DFT results

Within r²SCAN ΔSCF on r²SCAN+rVV10 geometries, a Ta atom (bonded to H and 5 Cl) of intact adsorbed TaCl5 on (2×1)-reconstructed Si0.5Ge0.5(100) with each dimer atom capped by a single H (areal coverage of 0.82 per square nanometer) (remark: not checked against measurements; one random arrangement of the alloy; less sure for a transition metal in a compound) is found to have a Ta 4f7/2 XPS shift due to initial-state effects, relative to Ta with 5 bonded Cl neighbors in TaCl5 vapor of -0.63 eV.
A Ta atom (in C6H18N3Ta; bonded to 3 N, and to 3 O of the surface) of the adsorbed product of the step O-H* + O-Ta(NMe2)4* → (O)2Ta(NMe2)3* + HNMe2 (earlier: Ta(NMe2)5 binds at O-H and loses NMe2 as HNMe2) on hydroxylated hexagonal La2O3(0001) with a surface OH concentration of 10.0 × 10¹⁴ cm⁻² (areal coverage of 0.83 per square nanometer) was studied in r²SCAN ΔSCF on r²SCAN+rVV10 geometries (remark: not checked against measurements; one of several forms of this termination; the surface is metastable, as it has a lower form; the product may have lower forms; less sure for a transition metal in a compound), where its initial-state part of the Ta 4f7/2 shift (relative to Ta bonded to 5 N in gaseous Ta(NMe2)5) equals -0.56 eV.